{"formula": "trigonal Ca₂Zn₂S₃Se(112̄0) surface", "sg": "P3m1, no. 156", "case": "10.4 Å thick film", "xc": "r2SCAN", "VBM depth below vacuum [eV]": 5.27}
{"formula": "trigonal RuNi₂Si₆(101̄0) surface", "sg": "P3̄m1, no. 164", "case": "6.7 Å thick film", "xc": "PBEsol", "⟨dNN⟩ [Å]": 2.304, "vertical distance between the film's topmost and bottommost nuclei [Å]": 5.306, "shortest interatomic distance [Å]": 2.222}
{"formula": "orthorhombic Ta₂MoSi₆", "sg": "C222, no. 21", "xc": "PBEsol", "bulk modulus B0 [GPa]": 205}
{"formula": "SnSiO4", "sg": "P-421m", "case": "N substituting for O (4-fold site), 6.25% N", "xc": "PBEsol", "total spin moment per cell [Bohr magnetons]": 0.999, "maximum local spin moment [Bohr magnetons]": 0.465}
{"formula": "HgMgSeTe", "sg": "R3m", "case": "(11-20) surface, 9.0 Å film", "xc": "PBE+D3(BJ)", "remark": "doubtful: it includes the strain energy of another functional's geometry", "surface energy γ [J/m^2]": 0.44}
{"formula": "orthorhombic TaVO₄(010) surface", "sg": "Cmmm, no. 65", "case": "10.1 Å thick film", "xc": "PBE", "D(E) averaged from about 0.2 eV below to about 0.2 eV above EF [states/eV per atom]": 0.553, "spin polarization ratio near the Fermi energy [%]": 92.84, "maximum local spin moment [Bohr magnetons]": 1.766}
{"formula": "monoclinic Al₂PSb", "sg": "Cm, no. 8", "xc": "PBE", "Γ-point frequency of the computational cell's topmost phonon branch [1/cm]": 405.4}
{"formula": "hexagonal SnSiC₂(112̄0) surface", "sg": "P6₃mc, no. 186", "case": "8.4 Å thick film", "xc": "PBE", "⟨dNN⟩ [Å]": 1.922, "vertical distance between the film's topmost and bottommost nuclei [Å]": 7.294, "shortest interatomic distance [Å]": 1.807}
{"formula": "orthorhombic Sn₃GeO₈", "sg": "Pmmm, no. 47", "case": "Bi_{Sn} (site 1 of 3), 1 out of 6", "xc": "PBEsol", "energy of substitution [eV]": 2.86}
{"formula": "orthorhombic Ni₂GeSi(100) surface", "sg": "Pmn2₁, no. 31", "case": "8.5 Å thick film", "xc": "PBEsol", "remark": "doubtful: it includes the strain energy of another functional's geometry", "surface energy γ [J/m^2]": 1.89}
{"formula": "MgV2O6", "sg": "C2/m", "case": "neutral V vacancy, 27-atom cell, from the pure elements", "xc": "PBEsol", "remark": "doubtful: it includes the strain energy of another functional's geometry", "E_form [eV]": 10.96}
{"formula": "In2GaSb3", "sg": "I-4m2", "case": "(100) surface, 9.0 Å film", "xc": "r2SCAN+D4", "VBM depth below vacuum [eV]": 4.72}
{"formula": "triclinic GeSi₂", "sg": "P1, no. 1", "case": "Sn_{Si} (site 2 of 8), 1 out of 16", "xc": "PBE", "a-axis length [Å]": 3.955, "unit-cell edge length b [Å]": 6.526, "lattice parameter c [Å]": 10.45, "average distance from the impurity site to the 4 nearest atoms [Å]": 2.564, "change in cell volume per atom [%]": 2.630}
{"formula": "orthorhombic SiGe(001) surface", "sg": "Pmma, no. 51", "case": "5.5 Å layer with hydrogen surface passivation", "xc": "LDA", "VBM depth below vacuum [eV]": 5.25}
{"formula": "Zr3CN2", "sg": "Immm", "case": "(001) surface, 9.8 Å film", "xc": "PBE", "D(E) averaged from about 0.2 eV below to about 0.2 eV above EF [states/eV per atom]": 0.412}
{"formula": "TaNbVN3", "sg": "P3", "case": "neutral V-on-Ta antisite, 36-atom cell", "xc": "r2SCAN", "D(E) averaged from about 0.4 eV below to about 0.4 eV above EF [states/eV per atom]": 0.211}